Computed values

amorphous P10Se26Te64
functional: r2SCAN+rVV10
remark: a learned potential made the glass; this method failed its lab check; its conductivities tend to be low
Allen–Feldman thermal conductivity κ_AF at 300 K: 0.135 W/(m·K)
thermal diffusivity (300 K): 0.115 mm²/s

amorphous As50Ga17Te33
functional: r2SCAN+rVV10
remark: a learned potential made the glass; this method failed its lab check; its conductivities tend to be low
Allen–Feldman thermal conductivity κ_AF at 300 K: 0.152 W/(m·K)
thermal diffusivity (300 K): 0.112 mm²/s

amorphous Ge21Se28Te51
functional: r2SCAN+rVV10
remark: a learned potential made the glass; this method failed its lab check; its conductivities tend to be low
Allen–Feldman thermal conductivity κ_AF at 300 K: 0.124 W/(m·K)
thermal diffusivity (300 K): 0.106 mm²/s

amorphous Zr0.39Ti0.35Si0.26O2
functional: r2SCAN+rVV10
remark: a learned potential made the glass; this method failed its lab check; its conductivities tend to be low
Allen–Feldman thermal conductivity κ_AF at 300 K: 0.939 W/(m·K)
thermal diffusivity (300 K): 0.405 mm²/s

amorphous N0.38Si0.32H0.3 (2.261 g/cm3)
functional: r2SCAN+rVV10
remark: a learned potential made the glass; this method failed its lab check; its conductivities tend to be low
Allen–Feldman thermal conductivity κ_AF at 300 K: 0.813 W/(m·K)
thermal diffusivity (300 K): 0.436 mm²/s

amorphous Hf60Y40 oxide
functional: r2SCAN+rVV10
remark: a learned potential made the glass; this method failed its lab check; its conductivities tend to be low
Allen–Feldman thermal conductivity κ_AF at 300 K: 0.856 W/(m·K)
thermal diffusivity (300 K): 0.346 mm²/s

amorphous B–C–H (30 at.% B, 60 at.% C and 10 at.% H, 1.807 g/cm3)
functional: r2SCAN+rVV10
remark: a learned potential made the glass; this method failed its lab check; its conductivities tend to be low
Allen–Feldman thermal conductivity κ_AF at 300 K: 1.36 W/(m·K)
thermal diffusivity (300 K): 0.782 mm²/s

amorphous Ge30P10S40Se20
functional: r2SCAN+rVV10
remark: a learned potential made the glass; this method failed its lab check; its conductivities tend to be low
Allen–Feldman thermal conductivity κ_AF at 300 K: 0.198 W/(m·K)
thermal diffusivity (300 K): 0.143 mm²/s

amorphous Nb2O5-La2O3-SiO2 (18.7 mol% La2O3 and 13.1 mol% SiO2, balance Nb2O5)
functional: r2SCAN+rVV10
remark: a learned potential made the glass; this method failed its lab check; its conductivities tend to be low
Allen–Feldman thermal conductivity κ_AF at 300 K: 0.732 W/(m·K)
thermal diffusivity (300 K): 0.341 mm²/s

amorphous Zr50Te50 oxide
functional: r2SCAN+rVV10
remark: a learned potential made the glass; this method failed its lab check; its conductivities tend to be low
Allen–Feldman thermal conductivity κ_AF at 300 K: 0.655 W/(m·K)
thermal diffusivity (300 K): 0.301 mm²/s

amorphous Hf0.76Ti0.13La0.11O1.945
functional: r2SCAN+rVV10
remark: a learned potential made the glass; this method failed its lab check; its conductivities tend to be low
Allen–Feldman thermal conductivity κ_AF at 300 K: 0.837 W/(m·K)
thermal diffusivity (300 K): 0.332 mm²/s

amorphous In2O3-Al2O3-ZrO2 (26.5 mol% Al2O3 and 23 mol% ZrO2, balance In2O3)
functional: r2SCAN+rVV10
remark: a learned potential made the glass; this method failed its lab check; its conductivities tend to be low
Allen–Feldman thermal conductivity κ_AF at 300 K: 0.825 W/(m·K)
thermal diffusivity (300 K): 0.333 mm²/s